PtZn3 [Pmmn], Au substituting for Pt, 1 in 8 by r2SCAN meta-GGA => ΔE_sub 1.03 eV
rhombohedral RbCsO [R3m], (11-20) surface plane, 10.3 Å thick layer by DFT (PBEsol) => ⟨dNN⟩ 2.613 Å, slab thickness between the outermost nuclei 8.678 Å, minimum distance between any two atoms 2.508 Å
tetragonal ZnCu2Au [I4/mmm], (1 0 0) surface plane, 7.5 Å thick layer by HSE06 hybrid DFT (remark: doubtful: the k-mesh, or the interpolation on it, may be too coarse) => DOS within ~0.2 eV of EF 0.261 states/eV per atom
monoclinic BiBa2Li8Sb3 [Pm] by PET-OMAD-S+D3(BJ) (machine-learned potential) => formation energy -0.80 eV atom⁻¹